F diffusion in Cu (bulk)
functional: DFT-r2SCAN
remark: this method missed its lab check
Em(F_Cu–V_Cu): 1.04 eV
migration barrier of interstitial F: 0.21 eV